First-principles data

With a photovoltaic cell's simulation (drift-diffusion, with HSE06's gap and AMSET on r2SCAN's bands), we obtain for Al1 As3 Cd1 Si1 (space group I-42d, #122) (light: lamp, lifetime: 1, gap: HSE06, bands: semilocal) a light-to-electricity conversion efficiency under the lamp of 27.4 %, an open-circuit voltage under lamp illumination of 0.77 V, a short-circuit current per unit incident power under lamp illumination of 461 mA/W and a fill factor under lamp illumination of 78 %.
With r2SCAN+rVV10, we obtain for Ni1 P1 Zn1 (space group F-43m, #216) a heat of formation of -0.20 eV atom⁻¹.